Simulation summary

Task: estimate the hybrid DFT (HSE06) result for a Si dangling bond (backed by three Si, a centre of the Pb family) with N in place of the Si near the interface of SiO₂/Si₀.₇₅Ge₀.₂₅(110) strained to Si (in the Si₀.₇₅Ge₀.₂₅, 0.8 Å away from interface 2) (remark: one site in one model; shallow levels aren't counted).
Answer: stable charge state across the Si₀.₇₅Ge₀.₂₅ band gap 0.00 e

Task: estimate the DFT (r2SCAN) result for an O-vacancy center near the dielectric/semiconductor interface of HfO₂/SiO₂/s-Si₀.₇₅Ge₀.₂₅(001) (strained to Si) (0.1 Å into the amorphous SiO2 from interface 1, the upper (001) face of Si0.75Ge0.25 against SiO2, at a site bonded to 2 Si) (remark: one site in one model; shallow levels aren't counted).
Answer: stable charge state across the Si₀.₇₅Ge₀.₂₅ band gap 0.00 e